Calculated properties

| Formula | Symmetry | Functional | Ferromagnetic stabilization energy relative to the lowest competing magnetic order [meV per magnetic atom] |
|---|---|---|---|
| Mg2IrTcO6 | P21/c | r2SCAN | -8 |
| Co₄Cr₂O₉ | #165 | r2SCAN | -78 |
| spinel cobalt rhodium oxide | - | r2SCAN+U | -6.2 |